DFT results

With transition-state theory on HSE06-D3(BJ)//r2SCAN+rVV10 with a ωB97M-V cluster correction, we obtain for the reaction O-H* + SiCl4 + MeNH2 → O-SiCl3* + MeNH2·HCl (first ligand exchange) on OH-terminated α-cristobalite SiO₂(101) with 4.9 OH nm⁻² as single silanols (1.63 nm² surface cell) (remark: r2SCAN+rVV10 missed its lab check on barriers) a log10(kf/s⁻¹) at 100 °C starting from the adsorbed pre-reaction complex of 4.7, a log10(kf/s⁻¹) at 200 °C starting from the adsorbed pre-reaction complex of 6.1, a log10(kf/s⁻¹) at 300 °C starting from the adsorbed pre-reaction complex of 7.0 and a log10(kf/s⁻¹) at 400 °C starting from the adsorbed pre-reaction complex of 7.6.